At the HSE06 level, Cl on O's site in amorphous In-Ga-Zn oxide (In:Ga:Zn = 2:3:1) (mean over sites) (remark: a learned potential made the glass; not checked against measurements; a lower hop is often missed; one hop doesn't show how mobile it is; the sites that gave a value needn't be typical) shows a minimum Cl jump barrier, charge state +1 of 1.26 eV.
At the ωB97X-D3(BJ) level, the gas-phase protolysis Ru(MeCp)2 + HI → Ru(MeCp)I + MeCpH (MeCpH: 1-methylcyclopentadiene) shows an entropy change from separated reactants to the transition state on the singlet potential energy surface at 298 K and 1 bar of -140.9 J/(mol K) and a ΔE_ZPE (singlet TS minus separated reactants) of 12.4 kJ/mol.